Simulation summary

When the (11-20) surface plane of BaHgO2 (R-3m) (d_slab = 8.4 Å) is calculated with PBE, the specific surface energy is 0.3 J/m2.